Simulation summary

r²SCAN predicts that Ti3Mn2Ga6 (Pmmn, #59) has an occupation n_4p per Ga atom of 2.3 and a gallium 4p band centre (filled states only, Fermi level at zero) of -3.47 eV.

r2SCAN+U gives KNa2NpO4 (Fmmm) an occupation n_3p per K atom of 5.9, a centre of gravity of the occupied K 3p states with respect to the top of the valence band of -12.90 eV, an occupation n_6d per Np atom of 1.6, a centre of gravity of the occupied Np 6d states with respect to the top of the valence band of -3.61 eV, an occupation n_5f per Np atom of 3.7 and a centre of gravity of the occupied Np 5f states with respect to the top of the valence band of -1.50 eV.

r²SCAN predicts that Zr3Co2Ga3 (Cmcm) has an occupation n_4p per Ga atom of 2.5 and a gallium 4p band centre (filled states only, Fermi level at zero) of -2.53 eV.

r²SCAN gives AgPtPuO6 (P-31c) an occupation n_4d per Ag atom of 9.7, a centre of gravity of the occupied Ag 4d states with respect to the top of the valence band of -2.19 eV, an occupation n_5d per Pt atom of 7.5, a centre of gravity of the occupied Pt 5d states with respect to the top of the valence band of -4.88 eV, an occupation n_6d per Pu atom of 1.5 and a centre of gravity of the occupied Pu 6d states with respect to the top of the valence band of -5.32 eV.

r2SCAN+rVV10 predicts that Rb3K4LiCl8 (C2/m) has an occupation n_4p per Rb atom of 6.0, a centre of gravity of the occupied Rb 4p states with respect to the top of the valence band of -8.09 eV, an occupation n_3p per K atom of 6.0, a centre of gravity of the occupied K 3p states with respect to the top of the valence band of -10.90 eV, an occupation n_3p per Cl atom of 5.8 and a centre of gravity of the occupied Cl 3p states with respect to the top of the valence band of -0.46 eV.

r²SCAN predicts that Ti2NiPdCu2Ga2 (P-4m2, #115) has an occupation n_3d per Cu atom of 9.7, a copper 3d band centre (filled states only, Fermi level at zero) of -3.55 eV, an occupation n_4s per Ga atom of 1.2, a gallium 4s band centre (filled states only, Fermi level at zero) of -7.46 eV, an occupation n_4p per Ga atom of 2.8 and a gallium 4p band centre (filled states only, Fermi level at zero) of -3.45 eV.

r2SCAN+rVV10 gives NaLaBr4 (P2/c, #13) an occupation n_5d per La atom of 1.6, an occupation n_4f per La atom of 0.2, a centre of gravity of the occupied La 4f states with respect to the top of the valence band of -0.88 eV, an occupation n_4p per Br atom of 5.5 and a centre of gravity of the occupied Br 4p states with respect to the top of the valence band of -1.17 eV.

r2SCAN+U predicts that FePdTeO6 (P4_2nm, #102) has an occupation n_5p per Te atom of 1.3, a centre of gravity of the occupied Te 5p states with respect to the top of the valence band of -7.08 eV, an occupation n_2p per O atom of 5.0 and a centre of gravity of the occupied O 2p states with respect to the top of the valence band of -4.29 eV.

r²SCAN predicts that Ba2Al7Si (P-4m2, #115) has an occupation n_5p per Ba atom of 5.9, a barium 5p band centre (filled states only, Fermi level at zero) of -13.72 eV, an occupation n_3p per Al atom of 2.4, an aluminum 3p band centre (filled states only, Fermi level at zero) of -3.06 eV, an occupation n_3p per Si atom of 2.9 and a silicon 3p band centre (filled states only, Fermi level at zero) of -3.30 eV.

r²SCAN gives LaPdAl4 (Cmcm, #63) an occupation n_3p per Al atom of 2.1 and an aluminum 3p band centre (filled states only, Fermi level at zero) of -3.21 eV.

r2SCAN+rVV10 gives Tl3BiPu2S6 (C2/m) an occupation n_6d per Pu atom of 2.0, an occupation n_5f per Pu atom of 5.3, a centre of gravity of the occupied Pu 5f states with respect to the top of the valence band of -0.58 eV, an occupation n_3p per S atom of 4.6 and a centre of gravity of the occupied S 3p states with respect to the top of the valence band of -2.88 eV.

r²SCAN gives Ba2PdAu7 (P-4m2, #115) an occupation n_5p per Ba atom of 6.0, a barium 5p band centre (filled states only, Fermi level at zero) of -13.55 eV, an occupation n_4d per Pd atom of 9.6, a palladium 4d band centre (filled states only, Fermi level at zero) of -1.97 eV, an occupation n_5d per Au atom of 9.8 and a gold 5d band centre (filled states only, Fermi level at zero) of -4.17 eV.

r2SCAN+U gives NaLi2UCl6 (R3, #146) an occupation n_6d per U atom of 1.6, an occupation n_5f per U atom of 3.2, a centre of gravity of the occupied U 5f states with respect to the top of the valence band of -0.07 eV, an occupation n_3p per Cl atom of 5.6 and a centre of gravity of the occupied Cl 3p states with respect to the top of the valence band of -4.07 eV.

r²SCAN predicts that HfZr3Cu2 (P4mm, #99) has an occupation n_5d per Hf atom of 3.1, a hafnium 5d band centre (filled states only, Fermi level at zero) of -1.89 eV, an occupation n_4d per Zr atom of 3.2, a zirconium 4d band centre (filled states only, Fermi level at zero) of -1.70 eV, an occupation n_3d per Cu atom of 9.7 and a copper 3d band centre (filled states only, Fermi level at zero) of -3.51 eV.

r²SCAN predicts that LaAg2ZnF8 (P-1, #2) has an occupation n_4d per Ag atom of 9.6, a silver 4d band centre (filled states only, Fermi level at zero) of -1.95 eV, an occupation n_5d per La atom of 0.9, a lanthanum 5d band centre (filled states only, Fermi level at zero) of -4.72 eV, an occupation n_4f per La atom of 0.2 and a lanthanum 4f band centre (filled states only, Fermi level at zero) of -3.83 eV.

r2SCAN+rVV10 predicts that CsCuZn2Cl6 (C2/c, #15) has an occupation n_3p per Cl atom of 5.7 and a centre of gravity of the occupied Cl 3p states with respect to the top of the valence band of -3.57 eV.